Calculations on a lithium substitutional on gold in CaAuGa6 (P4/mmm) (1 in 4) with r²SCAN yield an a-axis lattice constant of 4.460 Å, a lattice constant c of 7.802 Å, an average of the 8 shortest interatomic distances from the doping site of 2.544 Å and a relative variation of the volume per atom of -0.415 %.
Calculations on a silicon substitutional on phosphorus (site 4 of 8) in TlP5 (Pmc21) (1 in 20) with r²SCAN yield an a-axis lattice constant of 6.485 Å, a cell length b of 7.093 Å, a lattice constant c of 12.41 Å, an average of the 2 shortest interatomic distances from the doping site of 2.331 Å and a relative variation of the volume per atom of -0.172 %.
Calculations on TaNbVN3 (P3m1) with r²SCAN yield an a-axis lattice constant of 2.891 Å and a lattice constant c of 8.406 Å.
Calculations on a manganese substitutional on nickel (next to 1 Cr and 11 Ni) in CrNi8 (I4/mmm) (1 in 24) with PBEsol (remark: doubtful) yield an a-axis lattice constant of 7.362 Å, a lattice constant c of 3.469 Å, an average of the 12 shortest interatomic distances from the doping site of 2.460 Å and a relative variation of the volume per atom of 0.635 %.